At the r2SCAN+D3(BJ) level, TeP2O6F2 (No. 147) shows an effective mass of electrons of 1.18 m0.

At the GGA-PBEsol level, Mn2NiMg3 (No. 123) shows an electronic density of states near the Fermi level (within about 0.2 eV) of 0.757 states/eV per atom, a spin polarization near the Fermi level of -56.66 %, a maximum local spin moment of 3.221 μB, a magnetocrystalline anisotropy K per atom (K > 0 for an easy axis) of 0.067 meV/atom, a MAE density (easy axis if positive) of 0.705 MJ/m³ and an orbital contribution to the magnetic moment of the most magnetic element of 0.019 μB.

At the MACE-MPA-0 (machine-learned potential) level, ScInO3 (No. 10) shows an E_form of -2.45 eV per atom.

At the DFT-LDA level, CdIn7 (No. 225) (remark: doubtful) shows an electronic density of states near the Fermi level (within about 0.2 eV) of 0.387 states/eV per atom.

At the HSE level, LuMn2Sn2 (No. 139) (biaxially strained by -3% in the (100) plane) (remark: not the ground state) shows a net magnetic moment μ of 0.00 μ_B/atom.

According to GGA-PBEsol, ordered Ga0.2Al0.8P0.8As0.2 (No. 160) (at the lattice parameters of GaAl4P4Sb) has a calculated Eg^dir of 1.521 eV.

According to r²SCAN, Ta2MoSi2 (P4/mbm) has an a-axis length of 6.548 angstrom, a unit-cell parameter c of 3.540 angstrom, a mass density of 11.24 g/cc and a ⟨dNN⟩ of 2.506 angstrom.

According to vdW-DF2, C (C2/m) has a hole eff. mass (directional harmonic avg.) of 0.562 m0. In experiments on C (diamond, Fd-3m), the hole mass is 0.75 m_e (Hall effective mass).

According to LDA (VWN), KF (potassium fluoride) (No. 225) has an effective mass of electrons of 0.53 m0.

According to HSE, Ba2ZrGeO6 (I4/mmm) has a mean atomic volume of 13.1 A^3/atom.

According to GGA-PBEsol, Y6RuO12 (No. 148) has a mean atomic volume of 13.2 A^3/atom.

According to r²SCAN, CrV3P4 (No. 6) (biaxially strained by -2% in the (001) plane) (remark: doubtful: the average over energy may be far from the value at the Fermi level itself, and can even change the other way) has an electronic density of states near the Fermi level (within about 0.2 eV) of 0.508 states/eV per atom.

According to vdW-DF-C09, NaCuIn2Se4 (No. 5) has a mean atomic volume of 27.6 A^3/atom.

At the GW (G0W0 from r2SCAN) level, ZnPbHg6S8 (No. 6) (at the lattice parameters of ZnPbHg6Se8) shows a calculated bandgap energy of 0.82 eV.

At the GGA-PBEsol level, SrLa2SnO6 (No. 146) (biaxially strained by +1% in the (0001) plane) shows a mean atomic volume of 15.7 A^3/atom.

At the GGA-PBEsol level, Zr2Pd2Sn (P4/mbm) shows an electronic density of states near the Fermi level (within about 0.2 eV) of 0.490 states/eV per atom, a Hill shear modulus of 50.86 GPa, a VRH-averaged elastic modulus E of 136.8 GPa, a single-crystal elastic constant C11 of 208.7 GPa, a single-crystal elastic constant C12 of 114.0 GPa and a single-crystal elastic constant C13 of 123.5 GPa.